DFT results

amorphous In-Zn oxide (In:Zn = 2:1), O atom (neighbours Zn at 2.05 Å (which has 4 O), In at 2.10 Å (5 O), In at 2.30 Å (6 O), In at 2.35 Å (6 O); 3.59 Å from the defect) at interstitial H (charge -1; as H on metal; nearest metals Zn at 1.6 Å, Zn at 1.7 Å, In at 3.0 Å, Zn at 3.3 Å and In at 3.4 Å)
functional: r2SCAN
remark: such values missed their lab check; a learned potential made the glass; usually not the lowest form at this charge
electric quadrupole coupling constant C_Q of the O-17 nucleus: -4.40 MHz
EFG asymmetry parameter η: 0.48

rutile TiO2 with 1 Ge for Ti in 8 formula units, (101) film clamped to the lattice of MoO2, space group P1, the ideal rutile cell's axes
functional: LDA
remark: not checked against measurements; undoped rutile TiO2 comes out much too soft; includes local shifts around the defects
mean polar displacement Δ_Ti along a: 0.017 Å
polar displacement parallel to b averaged over titanium sites: 0.024 Å
site-averaged Ti polar displacement δc: 0.001 Å